Calculated properties

Zn2HgSe2Te (Cm, no. 8) | Stillinger-Weber (force field) | highest zone-centre vibration of the computed cell 320.2 cm⁻¹